Calculations on Mg3AlN3 (P4/mmm) with PBEsol yield a formation energy per atom of -0.60 eV per atom.
Calculations on Na2NiPd2Se4 (#69) with PBEsol yield a formation energy per atom of -0.55 eV per atom.
Calculations on MgZn4S4Se (Imm2) with r2SCAN+rVV10 (remark: doubtful: it includes the strain energy of another functional's geometry) yield a formation energy per atom of -1.11 eV per atom.
Calculations on CuSbSn (#156) with SevenNet-l3i5 (machine-learned potential) (remark: doubtful: it relaxed to a cell whose proportions differ from the given one's by over 8%) yield a lowest zone-center optical phonon frequency (negative if imaginary) of 75.58 1/cm.
With MACE-MPA-0 (machine-learned potential), we obtain for Al5Pt2Rh3 (#123) a lowest zone-center optical phonon frequency (negative if imaginary) of 50.31 1/cm.
Calculations on rhombohedral bismuth telluride (#166) (uniaxial strain ∥ [1-100]: -3.6%) with LDA yield a total energy per atom referenced to zero strain of 6.772 meV/atom and a uniaxial normal stress (compression negative) of -1.789 GPa.
Calculations on Pd5Sn (#155) with HSE06 (remark: doubtful: it includes the strain energy of another functional's geometry) yield a formation energy per atom of -0.48 eV per atom.
Calculations on aluminum nitride (#136) with vdW-DF3-opt2 yield a highest zone-center phonon frequency of the computed cell of 804.7 1/cm.
Calculations on Br2I2MnPb (#12) (fixed PbCdBr2I2 cell) with r2SCAN+D3(BJ) yield a magnetic moment of 0.83 μB/atom.
Calculations on CdI6Sr2 (#162) with HSE06+D3 yield a calculated band gap of 3.52 eV.
Calculations on V2Ir3In (P4/mmm) with r2SCAN yield an electronic DOS in a window of about ±0.4 eV centered on the Fermi energy of 0.850 states/eV per atom and a highest zone-center phonon frequency of the computed cell of 309.7 1/cm.
Calculations on zinc-blende beryllium sulfide (#216) (-2% (110) biaxial strain) with G0W0+BSE yield a refractive index n at 589 nm with electron-hole interaction of 2.472.
With PBEsol, we obtain for sodium dihydrogen phosphide (#44) an average volume per atom of 14.9 Å3/atom.
Calculations on HfNZnZr (#12) with BEEF-vdW (remark: doubtful: it includes the strain energy of another functional's geometry) yield a formation energy referenced to the R-3m phases of Hf2ZnN and Zr2ZnN of -2.638 meV/atom.
With r2SCAN, we obtain for gamma''-NbNi3 (#139) (+2% uniaxial deformation along [001], cell otherwise fixed) a ⟨dNN⟩ of 2.550 Å, a shortest Ni nearest-neighbour distance of 2.550 Å and a maximum first-shell Ni–neighbour separation r_max of 2.613 Å.
With r2SCAN, we obtain for Ta2Al (P-62m) an electronic DOS in a window of about ±0.2 eV centered on the Fermi energy of 0.921 states/eV per atom.
With WC, we obtain for Cr5Ti (#12) (-0.8% (010) biaxial strain) an electronic DOS in a window of about ±0.2 eV centered on the Fermi energy of 0.640 states/eV per atom, a total energy per atom referenced to zero strain of 1.567 meV/atom and a mean in-plane stress σ∥ (positive = tensile) of -2.704 GPa.
With HSE06, we obtain for CuRuVZn (#216) (remark: doubtful) an average volume per atom of 13.3 Å3/atom.
With MS-PBEl, we obtain for CuPtRh2 (#65) a calculated band gap of 0.00 eV.
Calculations on LaCuAs (P-6m2) with SevenNet-0 (machine-learned potential) yield an arithmetic mean of the Voigt and Reuss shear moduli of 22.06 GPa, an aggregate Young's modulus Y (VRH) of 60.81 GPa, a Poisson's ratio (Voigt–Reuss–Hill average) of 0.378, an aggregate compressional wave velocity VP of 4.000 km/s, a polycrystalline transverse sound velocity of 1.769 km/s and an elastic Debye temperature θD of 212.8 K.
With HSE06, we obtain for Cl6LuRb3 (#148) a formation energy per atom of -2.28 eV per atom.
With PET-MAD-S 1.6+D3(BJ) (machine-learned potential), we obtain for CsRbLi4AsP (Pmm2) an average volume per atom of 24.3 Å3/atom.
With SevenNet-0 (machine-learned potential), we obtain for P3Sc6Se2Te (#12) (remark: without LO-TO splitting) a highest Γ-point phonon frequency of 302 1/cm.
Calculations on Mn2Fe4Al3In3 (I4/mmm) with WC yield an electronic DOS in a window of about ±0.4 eV centered on the Fermi energy of 1.020 states/eV per atom, a spin polarization near the Fermi level of -59.35 % and a largest local magnetic moment (spin contribution) of 2.526 μ_B.